## Cd4AuPt3 (space group P4/mmm)
DFT-PBEsol results
energy of formation: -0.27 eV per atom

## MnSr3N3 (space group P63/m), in the ferromagnetic phase
mBEEF results
remark: doubtful: it includes the strain energy of another functional's geometry
energy of formation: -0.80 eV per atom

## W3Zr5 (space group P4/mmm)
DFT (r2SCAN) results
energy of formation: 0.20 eV per atom

## PbAuPdZr (space group F-43m)
hybrid DFT (HSE06) results
energy of formation: -0.46 eV per atom